Calculated properties

| Compound | System | Functional | Remark | Segregation energy at the most stable site, relative to an interstitial site in bulk Ta (negative = favorable segregation) [eV] |
|---|---|---|---|---|
| nitrogen at the [1-10] tilt Σ3 (111) symmetric coincidence-site-lattice grain boundary in BCC Ta | Γ = 1/0.76 atoms/nm² | DFT-PBEsol | the same calculation in r2SCAN missed its lab check | -0.68 |